Calculated properties

* Hf2Pd2In(310) surface (P4/mbm): DFT-r2SCAN surface formation energy 1.68 J/m2
* Ba2ZnO3 (C2/c): DFT-r2SCAN elongation of the equilibrium crystal shape 1.21, degree of flatness of the equilibrium particle shape 1.007, percentage of total facet area from the dominant form in the equilibrium morphology 21 %, average surface energy of the equilibrium crystal shape 0.71 J/m2, 5 nm particle formation energy -2.356 eV per atom, equilibrium morphology sphericity 0.92
* Bi2InTe4 (R-3m), (0001) surface: r2SCAN+rVV10 surface formation energy 0.17 J/m2
* Ru2IrO6(11-21) surface (P321): BEEF-vdW, on RPBE's structures adsorption energy ΔE_H calculated with the BEEF-vdW functional -1.15 eV, adsorption energy ΔE_S calculated with the BEEF-vdW functional -0.33 eV, BEEF-vdW adsorption energy of H relative to that of S -0.82 eV
* Ca2Ag2Zn (Immm): DFT-r2SCAN density ρ 5.08 g/cm3, signed distance to the hull of all other phases (positive above) 12 meV/atom, E_coh 2.57 eV per atom, DOS at the Fermi level 0.53 per eV per atom
* Sc2SiTe (R-3m): DFT-r2SCAN density ρ 4.40 g/cm3, signed distance to the hull of all other phases (positive above) 45 meV/atom, E_coh 4.81 eV per atom, DOS at the Fermi level 0.15 per eV per atom
* Ti3Nb2Mo (P2_1/m): DFT-r2SCAN shear modulus of elasticity 46 GPa, elastic modulus 126 GPa
* YScO3 (Pnma): evGW0 from r2SCAN minimum direct band gap (evGW0) 7.56 eV